First-principles data

## surface reaction CH₃C(O)NCH_ads → CH₃C(O)NC_ads + H_ads on single-crystal Ru(0001)
r²SCAN+rVV10//rev-vdW-DF2 results
remark: not checked against measurements
ΔE_rxn (species adsorbed separately): -0.36 eV

## surface reaction CH₂C(O)O_ads → CHC(O)O_ads + H_ads on single-crystal Mo(110)
r²SCAN+rVV10//rev-vdW-DF2 results
remark: not checked against measurements
ΔE_rxn (species adsorbed separately): 0.03 eV